First-principles data

compound, space group, system, functional, remark, result, experimental value
tetragonal BP, P42/mnm, -, TPSS, -, electron effective mass m* 0.35 m_e, "BP (zincblende, F-43m): electron mass = 0.67 m_e (300 K)"
monoclinic ordered CoSi0.5Ge0.5, Cm, -0.8% [001] uniaxial strain, r²SCAN, -, maximum distance from Si to its first-shell neighbors 2.838 Å; mean ε_trans 0.250 %, -
chalcopyrite InLiTe2, -, -, r2SCAN+D3(BJ)-ATM, -, E_f -0.8 eV/atom, -
Ta2TiWCo8, P-4m2, at 2 GPa, GGA-PBEsol, -, "near-Fermi-level density of states (DOS, window half-width ≈ 0.4 eV) 1.450 states/eV per atom; DOS spin polarization near EF -8.25 %; maximum local spin moment 0.279 Bohr magnetons", -
rhombohedral YNaPo2, R-3m, -, PET-MAD-S 1.6 (machine-learned potential), -, mean atomic volume 33 Å3/atom, -
monoclinic LaCN2Cl, P21/m, -, GGA-PBEsol, -, electron effective mass m* 2.02 m_e, -
cubic GaCoRuZr, F-43m, -, r²SCAN, -, density 9.189 g/cm^3; mean nearest-neighbour (NN) spacing 2.661 Å; lattice parameter a 6.145 Å; mean Ru-site bond distance (CN = 8) 2.661 Å, -
orthorhombic NbLa4Se2S, Fmmm, -, SevenNet-l3i5 (machine-learned potential), -, mean atomic volume 28 Å3/atom, -
Ru4Pt3, Imm2, -, PET-OMat-S (machine-learned potential), -, lowest ω_opt(Γ) (< 0 if imaginary) 77.44 cm⁻¹, -
Zr2Ti2Ru3N7, R3m, "-1.5% biaxial strain in the (0001) plane, other dimensions held", r2SCAN+SOC, -, "near-Fermi-level density of states (DOS, window half-width ≈ 0.4 eV) 0.315 states/eV per atom", -
triclinic C12H16NiO2Se8, P-1, -, TM, doubtful: it includes the strain energy of another functional's geometry, E_f 0.0 eV/atom, -
Heusler AlNi2Cr, -, -, HSE, doubtful: it includes the strain energy of another functional's geometry, E_f -0.4 eV/atom, -